{"formula": "gaseous MoHCl4", "case": "name: tetrachlorohydridomolybdenum", "xc": "ωB97X-D3(BJ)", "maximum Cl-Mo-H angle [°]": 122}